Calculated properties

According to WC, the (010) surface of InAl2Sb3 (space group Cc) (20.0 Å film) (remark: doubtful: it includes the strain energy of another functional's geometry) has a surface energy of 0.54 J/m².